r2SCAN meta-GGA run on CaY2Zn3 (space group P4/mmm) finished: width of hyperbolic range = 0.00 eV, mean interband ε2 from 800 to 2500 nm = 23
r2SCAN meta-GGA run on ordered Sc1.5In0.5N (space group P6_3/mmc) finished: field gradient Vzz (In) = -28.7 ×10²¹ V/m², field gradient's asymmetry (In) = 0.00, quadrupole coupling size (In) = 536 MHz, highest NQR line (In) = 89.3 MHz, field gradient Vzz (N) = 0.36 ×10²¹ V/m², field gradient's asymmetry (N) = 0.00
HSE06 hybrid DFT run on SrYAuSe2S (space group Cmcm) finished: calculated band gap = 2.08 eV
r2SCAN shifted to the HSE06 gap run on CuMgF6 (space group R-3) finished: refractive index at 589 nm (across c) = 2.69, refractive index at 589 nm (along c) = 3.13
r2SCAN+rVV10 shifted to the HSE06 gap run on C13H17ClN2O (space group P-1) finished: refractive index at 589 nm (at 35° from c) = 1.61, refractive index at 589 nm (at 8° from a) = 1.74, refractive index at 589 nm (at 18° from b) = 1.84
r2SCAN+rVV10 run on CsEuI2Cl (space group P4/mbm) finished: energy above hull = 71 meV/atom, cohesive energy = 3.56 eV/atom, density = 4.28 g/cm³, formation energy with spin-orbit coupling = -2.066 eV/atom
r2SCAN+rVV10 run on BaMgGeS4 (space group P2_1/m) finished: bulk modulus = 38 GPa
r2SCAN meta-GGA run on Y2ScInN (space group P4/mmm) finished: quadrupole coupling size (N) = 0.143 MHz, highest NQR line (N) = 0.107 MHz
r2SCAN meta-GGA run on Pd2TaAl (space group P4/mmm) finished: volume = 15.1 Å³/atom
r2SCAN+rVV10 run on Ca2GeSe4 (space group Ama2) finished: volume = 26.1 Å³/atom
r2SCAN meta-GGA run on Au5Ge (space group C2) finished: permittivity at 633 nm (ε1) = -14, permittivity at 633 nm (ε2) = 20
r2SCAN+rVV10 run on C4H14F5InN2 (space group Ibam) finished: hole mass (along a) = 5.4 m_e, hole mass (along c) = 16 m_e, hole mass (along b) = 17 m_e
r2SCAN+rVV10 run on S (sulfur) (space group C222_1) finished: elastic constant (C11) = 29.3 GPa, elastic constant (C12) = 2.5 GPa, elastic constant (C13) = -1.4 GPa, elastic constant (C22) = 17.2 GPa, elastic constant (C23) = 14.4 GPa, elastic constant (C33) = 26.7 GPa
r2SCAN meta-GGA run on ScAsO4 (scandium arsenate) (space group Cmcm) finished: bulk modulus = 87 GPa
r2SCAN meta-GGA run on Cs3(B12H12)Cl (space group R-3m) finished: quadrupole coupling size (Cl) = 0.611 MHz, highest NQR line (Cl) = 0.306 MHz
HSE06 hybrid DFT run on InBi (indium bismuthide) (space group P4/nmm) finished: calculated band gap = 0.00 eV
r2SCAN meta-GGA run on La4In3Sn (space group Pmm2) finished: states at the Fermi level per eV per atom of its element (La 5d) = 0.84, states at the Fermi level per eV per atom of its element (La 4f) = 0.057, states at the Fermi level per eV per atom of its element (In 5s) = 0.009, states at the Fermi level per eV per atom of its element (In 5p) = 0.32, states at the Fermi level per eV per atom of its element (Sn 5s) = 0.006, states at the Fermi level per eV per atom of its element (Sn 5p) = 0.11
r2SCAN+rVV10 run on SrAgSb (space group P63/mmc) finished: electron density of states mass = 1.0 m_e, effective density of conduction states at 300 K = 2.5e+19 per cm³, distance to the next conduction band = 0.37 eV, hole mass = 0.15 m_e, hole density of states mass = 0.28 m_e, effective density of valence states at 300 K = 3.8e+18 per cm³
r2SCAN meta-GGA run on ZnTiN2 (space group Pna21) finished: shear modulus = 60.9 GPa, Young's modulus = 163 GPa, Poisson ratio = 0.34, density = 4.90 g/cm³, hydrostatic bulk modulus = 170 GPa, universal anisotropy index = 0.03
r2SCAN meta-GGA run on NdCoSi (space group P4/nmm) finished: reflectance (450 nm) = 37 %, reflectance (550 nm) = 50 %, reflectance (633 nm) = 47 %, reflectance (650 nm) = 47 %
r2SCAN meta-GGA run on Ta2NbMo (space group P4/mmm) finished: calculated band gap with spin-orbit coupling = 0.00 eV
r2SCAN shifted to the HSE06 gap with spin–orbit coupling run on Rb3Au2TlBi2 (space group Pm) finished: refractive index at long wavelengths = 3.72, electronic permittivity = 13.8, refractive index at 589 nm = 3.24, birefringence at long wavelengths = 0.646, birefringence at 589 nm = 1.010, onset of direct absorption at 1 per μm = 0.88 eV
r2SCAN meta-GGA run on ScNi2Al (space group P6_3/mmc) finished: nearest neighbours (Ni–Ni) = 2.29 Å, nearest neighbours (Ni–Al) = 2.48 Å, nearest neighbours (Sc–Ni) = 2.54 Å
r2SCAN+rVV10 run on Cs4Ga2Se5 (space group P-1) finished: electron mass (at 17° from [10−1]) = 0.67 m_e, electron mass (at 21° from [1−11]) = 1.3 m_e, electron mass (at 12° from [110]) = 1.6 m_e
r2SCAN+rVV10 run on C20H18CoN6O10 (space group P-1) finished: other spins edge below the valence band top = 0.55 eV, other spins edge above the conduction band bottom = 0.00 eV
HSE06 hybrid DFT run on Ni2RhIr3 (space group C2/c) finished: calculated band gap = 0.00 eV
r2SCAN meta-GGA run on Zr3PdC (space group Cmcm) finished: states at the Fermi level = 0.54 per eV per atom
r2SCAN meta-GGA run on Mn2WGa (space group Fm-3m) finished: interband ε2 (3 eV) = 20, interband ε2 (5 eV) = 14
r2SCAN+rVV10 shifted to the HSE06 gap run on PdGa2Br6Cl2 (space group C2/m) finished: refractive index at long wavelengths = 1.97, electronic permittivity = 3.86, refractive index at 589 nm = 2.06, birefringence at long wavelengths = 0.246, birefringence at 589 nm = 0.335, Abbe number = 11
r2SCAN+rVV10 run on CsBiCuTe3 (space group P2_1/m) finished: states at the Fermi level = 0.48 per eV per atom
r2SCAN meta-GGA run on Nb6FeNi (space group Pm-3) finished: log moment slope with log volume = 1.72, hydrostatic bulk modulus = 181 GPa
r2SCAN meta-GGA run on Hf2CoCuGe2 (space group P3m1) finished: bulk modulus = 155 GPa